compound; space group; system; functional; remark; highest optical phonon frequency at Γ [cm⁻¹]
Na₂SrSnCl₆; R3; -; DFT-r2SCAN; without LO-TO splitting; 221
TaV2Mo5; I4/mmm; on the lattice of TaNb2Mo5; DFT-r2SCAN; without LO-TO splitting; 283
Co₃PtN; Pm3̄m; -2% equibiaxial strain in (001); SevenNet-0 (machine-learned potential); without LO-TO splitting; 478
γ-WO₃; -; -; DFT-HSE06; "doubtful: the cells may differ in a second way, such as a distortion that only some of them made, so their differences needn't come from the stated change; without LO-TO splitting"; 1115
LuSe₂; C2/m; -; DFT-PBEsol; without LO-TO splitting; 283
IrRhZnGa; F4̄3m; +1.5% equibiaxial strain in (110); DFT-r2SCAN; without LO-TO splitting; 221
NbNiSi; P4/nmm; -; DFT-PBEsol; without LO-TO splitting; 410
PbGeSi₆; Amm2; -; DFT-PBEsol; without LO-TO splitting; 477
ordered Mg₀.₂₅Cd₀.₇₅S; P4̄3m; (001) in-plane biaxial strain of -2.4%, no out-of-plane cell relaxation; DFT-r2SCAN; without LO-TO splitting; 366
LaIrRh; Imma; -; DFT-r2SCAN; without LO-TO splitting; 215
Mn₂CoNi₉; P3̄m1; -; DFT-PBEsol; without LO-TO splitting; 299
InGaSTe; Pm; +2% biaxial strain in the (001) plane; DFT-PBEsol; without LO-TO splitting; 319
Ti₄C₂AsSe; P6̄m2; -; PET-MAD-S 1.6 (machine-learned potential); without LO-TO splitting; 557
epsilon-Cu3Sn; Pmmn; -0.8% biaxial strain in the (001) plane; DFT-PBEsol; without LO-TO splitting; 230
Ba₄MgTe₅; R3̄m; -; DFT-HSE06; without LO-TO splitting; 200
CaPdAg4; F-43m; -0.5% biaxial strain in the (111) plane; SevenNet-l3i5 (machine-learned potential); without LO-TO splitting; 239
Hf₂Nb₂Ga; I4/mmm; -; DFT-PBEsol; without LO-TO splitting; 225
Sr₂MgZnN; P4/mmm; -; DFT-HSE06; without LO-TO splitting; 523
Pb₂CdS₃; Immm; +1.5% equibiaxial strain in (001); PET-MAD-S 1.6 (machine-learned potential); without LO-TO splitting; 231
Ti₄PtAg; P4/mmm; -; DFT-HSE06; without LO-TO splitting; 337
MgPt6Zn; Fm-3m; -; PET-OMAD-S (machine-learned potential); without LO-TO splitting; 287
NiGaGe; P4/nmm; -; DFT-PBEsol; without LO-TO splitting; 265
ordered Cd₀.₅Hg₀.₅Se₀.₂₅S₀.₅Te₀.₂₅; Pm; -; Stillinger-Weber (force field); without LO-TO splitting; 355
SrPbHg₂O₂S₂; P3m1; -; r2SCAN+rVV10; without LO-TO splitting; 496